| Crystal | Symmetry | System | Theory | Remark | Result |
|---|---|---|---|---|---|
| a free-standing (101) film of 6 cation layers cut from polar orthorhombic (Pmn21) HfO2 | - | indexed on a 3.4 × 5.1 × 3.8 Å cell, with 1 × (F⁻ added on the positive face and O replaced by F on the negative face) per 26 Å² cell | LDA on r2SCAN+rVV10 geometries | not checked against measurements | energy of the parent bulk crystal relative to the bulk monoclinic (P21/c) phase 101.0 meV per cation |
| electron-impact ion-pair formation from gas-phase ScCl3(OH2) producing ScCl3⁻ and H2O⁺ | - | - | CCSD(T)//ωB97X-D3(BJ) | not checked against measurements | minimum energy thermochemically required for the reaction at 0 K 12.11 eV |
| the gas-phase reaction IrF6 + NH3 → IrF5(NH2) + HF | - | - | PBE0-D3(BJ) | - | modulus of the imaginary harmonic frequency of the transition structure 240 1/cm; N-H distance of the breaking bond at the TS 1.710 angstrom; Ir-F distance of the breaking bond at the TS 2.563 angstrom; dTS(F-H), forming bond 0.943 angstrom; dTS(Ir-N), forming bond 2.551 angstrom |
| B monomer on bare TiN(100) | - | - | r2SCAN+rVV10 | not checked against measurements; the program warned about an electronic state | adatom adsorption energy, E_ads = E(slab+atom) − E(slab) − E(atom) -4.807 eV |
| MgNi6Ge6 | P6/mmm, no. 191 | cell and coordinates from the r²SCAN meta-GGA | PBEsol + Boltzmann transport with a constant mean free path | the same calculation in r2SCAN missed its lab check; so anisotropic that a polycrystal's value can lie far from the mean | apparent charge-carrier density from the modulus of the mean Hall constant at 295 K 2.18 ×10²² cm⁻³; μ_Hall/ℓ (T = 295 K, MFP ℓ in nm) 2.26 cm2/V·s |
| baddeleyite (ZrO2) | - | fluorine on the oxygen site paired with an oxygen vacancy defect, lowest-energy structure on the migration pathway | hybrid DFT (HSE06) | the pair may not be bound; a rival form or path lies close; not checked against measurements | lowest diagonal component of the elastic dipole tensor in its principal axes, for charge state +3 and a Fermi level at the valence band edge (positive if it swells the crystal) -7.5 eV; middle eigenvalue of the elastic dipole tensor, charge state +3, EF at the valence band maximum (positive for lattice expansion) 5.5 eV; largest principal elastic dipole component, q = +3, Fermi level referenced to and set at the VBM (positive sign for lattice dilation) 8.4 eV |
| delta-YH2 | Fm-3m | r2SCAN structure | DFT (PBEsol) | - | areal ballistic conductance for transport normal to the (001) plane 0.456 ×10¹⁵ S/m²; areal ballistic conductance for transport normal to the (110) plane 0.493 ×10¹⁵ S/m²; areal ballistic conductance for transport normal to the (111) plane 0.524 ×10¹⁵ S/m² |
| interstitial O in amorphous In-Ga-Zn oxide (In:Ga:Zn = 3:1:1) | - | at a site where it rests at charge 0 as a peroxide ion, with O bonded to In at 2.19 Å, In at 2.24 Å, and O bonded to Zn at 2.05 Å, In at 2.21 Å, In at 2.22 Å, Fermi level at the conduction band minimum, against ½O2 | HISS | a learned potential made the glass; not checked against measurements, and a related check on crystals missed; one site in one model | charged-state formation energy (q = 0) 0.83 eV; charged-state formation energy (q = -2) -1.25 eV |
| Th at the Ir/β-Si3N4 coincidence phase boundary, (111) plane of Ir against (0001) plane of β-Si3N4 | - | solute on an Ir site, 0.3 Å from the interface, 1.60 nm²/solute, 25:3 matched surface cells, rotated 30°, Si3N4 strained by 3.2%/3.2% | DFT (r2SCAN) | not checked against measurements; an idealized interface, with no sites tried inside the Si3N4 | energy change on moving the solute from a substitutional site in bulk Ir to the segregation site -4.60 eV |
| diamond cubic Si | - | zinc-vacancy complex, minimum-energy configuration at every charge state | DFT (r2SCAN) | - | lowest diagonal component of the elastic dipole tensor in its principal axes, for charge state -1 and a Fermi level at the valence band edge (positive if it swells the crystal) -24.0 eV; middle eigenvalue of the elastic dipole tensor, charge state -1, EF at the valence band maximum (positive for lattice expansion) -13.4 eV; largest principal elastic dipole component, q = -1, Fermi level referenced to and set at the VBM (positive sign for lattice dilation) -6.4 eV |
| H-saturated 4H-SiC(000-1) with single-bilayer steps | - | reaction CH4(g) + H* → CH3* + H2(g) (exchange with a surface group; the two bonds swap partners) at a surface Si atom at a step's edge, surface cell area 2.62 nm² | r2SCAN+rVV10 | - | C-Si bond length of the newly formed bond in the product 1.89 angstrom |
| gaseous Sn(OMe)3⁺ | - | singlet, cation of: trimethoxotin | ωB97X-D3(BJ) | - | zero point energy (ZPE) 3.419 eV |
| isolated neutral Ni–Tl diatomic system | - | positive sign corresponds to δ+ on Tl, lowest electronic state obtained | scalar-relativistic r2SCAN | - | μ at 0.8 Å separation 1.94 D; μ at 0.9 Å separation -0.20 D; μ at 1 Å separation -0.01 D; μ at 1.1 Å separation -0.50 D; μ at 1.2 Å separation 0.33 D; μ at 1.3 Å separation -0.28 D |
| AlCl adsorbed on Al-terminated Al3Ti(110) | - | - | rev-vdW-DF2 | - | ΔE_ZPE upon adsorption 0.04 eV; Bader charge on the adsorbate (net) -0.25 e; work function shift on adsorption at 1 adsorbate per 1.4 nm² 0.26 eV; highest-frequency harmonic mode of the adsorbate 529 1/cm |
| single molybdenum adatom on suspended monolayer WSe2 (1H polytype) without defects | - | - | RPBE on r2SCAN+rVV10 geometries | the same calculation in r2SCAN+rVV10 missed its lab check | energy of the transition state for crossing the sheet, with the free atom as zero 0.66 eV |
| In-Ga-Zn oxide (amorphous, 2:1:2 metal atomic ratio) | - | O atom (bonded to 3 In and 1 Ga; 3.07 Å from the defect) at interstitial H (charge -1; as a hydroxyl; nearest metals Zn at 2.5 Å, In at 2.6 Å, Ga at 2.6 Å, Zn at 2.6 Å and Zn at 2.7 Å) | DFT (r2SCAN) | not checked against measurements; a learned potential made the glass; it may ionize in a larger cell; metals trap two of the electrons, and in HSE06 such forms are almost never as stable as charge +1; without the cell's charged background, about 0.2 eV higher per unit of positive charge; with the core hole its sign may differ | initial-state O 1s core-level binding energy shift relative to the O average in the defect-free film 0.20 eV; O 1s binding energy shift in the initial-state approximation, relative to the same atom without the defect -0.11 eV |